First-principles data

- L12 VRh<sub>3</sub> (311) surface, 4.5 Å thick film: r²SCAN specific surface energy 2.58 J m⁻²
- GaB<sub>3</sub>N<sub>3</sub>P (11-20) surface (P3m1), 5.8 Å thick film: HSE12s calculated min. direct gap 1.832 eV
- Sr<sub>2</sub>NiTaO<sub>6</sub> (I4/m), neutral Ni vacancy (V<sub>Ni</sub>), periodic cell with 40 atoms: PBEsol D(E) averaged from about 0.4 eV below to about 0.4 eV above E<sub>F</sub> 0.220 states/eV per atom, spin polarization around the Fermi energy -11.76 %, net spin magnetization integrated over the cell 0.416 μ_B, maximum local spin moment 0.105 μ_B
- Na<sub>2</sub>H<sub>4</sub>NiSe<sub>2</sub>O<sub>10</sub> (P-1), Te on the Se site (Te<sub>Se</sub>), substitution level 1/4: PBEsol (remark: doubtful: the cell isn't fully relaxed) net spin magnetization integrated over the cell 4 μ_B, maximum local spin moment 1.587 μ_B
- CaZrO<sub>3</sub>, film, in (010) orientation,, film thickness ~10 Å, plane indexed on the ordered lattice, Zn replacing the outermost Ca atoms: HISS VBM depth below vacuum 7.49 eV
- Ti<sub>2</sub>Pt<sub>2</sub>Co<sub>3</sub>Cu (Pm): r²SCAN D(E) averaged from about 0.4 eV below to about 0.4 eV above E<sub>F</sub> 0.667 states/eV per atom, spin polarization around the Fermi energy -35.94 %, maximum local spin moment 1.716 μ_B, enthalpy of mixing ΔH<sub>mix</sub> from the P21/m end members TiPtCu<sub>2</sub> and TiPtCo<sub>2</sub> 11.95 meV/atom
- PbBiO2Cl (Cmcm), (110) surface, 5.1 Å film: PET-MAD-S 1.6+D3(BJ) (machine-learned potential) specific surface energy 0.53 J m⁻²
- Sr<sub>3</sub>Ca<sub>5</sub>Ni<sub>2</sub>S<sub>12</sub> (R32): PBEsol volume 21.2 Å³/atom
- Hf<sub>2</sub>PdH<sub>2</sub> (101) surface (I4/mmm), 6.1 Å thick film: HSE06 electron work function 3.39 eV
- La6YS8 (I4/mmm): r²SCAN a 8.278 Å, c-axis length 11.71 Å
- CsCrP<sub>2</sub>S<sub>7</sub> (C2): HSE06 calculated largest energy gap near the Fermi level 2.920 eV, calculated HOMO-LUMO gap 2.920 eV, maximum local spin moment 2.943 μ_B
- L12 PdCu<sub>3</sub> (Pm-3m), Ru on the Pd site (Ru<sub>Pd</sub>), substitution level 1/8: r²SCAN+SOC (remark: doubtful: it includes the strain energy of another functional's geometry) substitutional energy 1.76 eV
- Ta<sub>3</sub>TiC<sub>4</sub> (11-20) surface (R-3m), 4.7 Å thick film: HISS electron work function 4.09 eV
- V<sub>3</sub>CoNi<sub>2</sub>Si<sub>3</sub> (11-20) surface (P3m1), 3.7 Å thick film: r²SCAN+rVV10 (remark: doubtful: the run may have ended in a false, metastable or unconverged electronic or spin state) net magnetic moment μ 0.69 μ_B/atom
- Ti<sub>3</sub>Mn<sub>8</sub>Al (P3m1): HSE06 D(E) averaged from about 0.4 eV below to about 0.4 eV above E<sub>F</sub> 0.677 states/eV per atom
- Zn<sub>3</sub>Al<sub>2</sub>Sn<sub>3</sub>N<sub>8</sub> (Pm), Ge on the Sn site (Ge<sub>Sn</sub>) (site 1 of 3), substitution level 1/6: PBEsol substitutional energy -0.96 eV